1. one Fe atom on free-standing monolayer 1H-MoS2 with O substituting both S atoms of one column: r²SCAN+rVV10 (remark: not checked against measurements) barrier to pass through the sheet from where it lands 3.21 eV